Simulation summary

amorphous InGaZnO4 (cooled at 3 K/ps), Zn atom (bonded to 4 O; 3.85 Å from the defect) at interstitial H (charge +1; as a hydroxyl; nearest metals Zn at 2.4 Å, Zn at 2.5 Å, In at 2.7 Å, Ga at 2.7 Å and Zn at 2.8 Å) by DFT (r2SCAN) (remark: such values missed their lab check; a learned potential made the glass; includes a lasting rearrangement of the glass) → nuclear quadrupole coupling constant C_Q of ⁶⁷Zn 14.1 MHz, electric-field-gradient (EFG) asymmetry η 0.56